We ran r2SCAN on r2SCAN+rVV10 geometries on an O atom (in O4Ru; bonded to Ru, and to C of the surface) of reacted RuO4 (turned into CH3O4Ru (with CH3 from the slab, on Si)) on CH3-capped (101) facet of SiO2 in the α-cristobalite phase with 4.9 Si–CH3 bonds per nm² (coverage 0.61 × 10¹⁴ cm⁻²) (remark: other products may be lower) and found that its Bader atomic charge q(O) in the electronic ground state is -0.87 e.
When an O atom (in CO; bonded to C; one of 2 alike) of the adsorbed product of the step W(CO)5* → W(CO)4* + CO* (earlier: W(CO)6 dissociates at its bond to CO) on clean Pt(111) surface (coverage 0.94 × 10¹⁴ cm⁻²) is calculated with r2SCAN on r2SCAN+rVV10 geometries (remark: the program warned about the relaxation's electronic state; the product may have lower forms), the Bader atomic charge q(O) in the electronic ground state is -1.09 e, the O Bader charge (core-hole state, incl. hole charge) is -0.71 e and the Bader electron gain ΔN of the adsorbate in response to core ionization (overestimates the transferred charge) is 0.91.
We ran r2SCAN on a nearest-neighbor Ge_Al–La_Al pair in sapphire (aluminum oxide) (charge +1, atom: O with 3 Al at 1.88 to 2.00 Å and 1 Ge at 1.89 Å, 1.9 Å from the defect) and found that its ground-state q_Bader(O) is -1.55 e and its change in O Bader charge relative to the perfect crystal is 0.13 e.
When a nearest-neighbor O_As–H_i pair in zinc blende aluminum arsenide (F-43m) (charge 0, atom: O with 3 Al at 1.87 to 1.96 Å, part of the defect) is calculated with r2SCAN, the ground-state q_Bader(O) is -1.72 e.